DFT results

Mo2N4Ni3 (#7) by r²SCAN -> E_form -0.23 eV atom⁻¹
H5Mn4V (#87) by r²SCAN -> E_form -0.08 eV atom⁻¹
NbNi2O6Sc (#4) by r²SCAN+U -> E_form -2.54 eV atom⁻¹
Fe12P7Zr2 (#174) by r²SCAN -> E_form -0.56 eV atom⁻¹